Calculated properties

The recoil ejection of F from the surface of initially bare Si(100), with buckled dimers (p(2×2)), then modified (added F: 6.8 per nm²) (kick along the outward normal to the F atom, which has 1 F-Si bond to the surface and is outermost, 1.18 nm² cell at 0 K) was studied in HSE06 on r2SCAN geometries (remark: the same calculation in r2SCAN missed its lab check on differences between elements' cohesive energies), where its ΔE for removal of neutral F to infinity (all atoms frozen) equals 5.61 eV.